First-principles data

G0W0 with the Bethe-Salpeter equation (from r2SCAN) gives Al4Nb3O13F in P3 a lowest direct excitonic transition energy from G₀W₀ and the Bethe–Salpeter equation of 4.33 eV and a calculated E_b of the optical-gap exciton of 1.23 eV.